{"compound": "methylated amorphous SiO₂ as a model for SiOCH, with 2.8 Si–CH₃ nm⁻² and 1.4 OH nm⁻²", "system": "butanethiol adsorbed, cell footprint 1.45 nm², gas pressure set to 10 Pa", "method": "transition-state theory on ωB97M-V//r²SCAN+rVV10", "remark": "not checked against measurements; one patch of a glass that a learned potential made; the slab may have a lower form", "log10 of the equilibrium fractional coverage by the intact molecule at 250 °C, ignoring reactions": -6.2}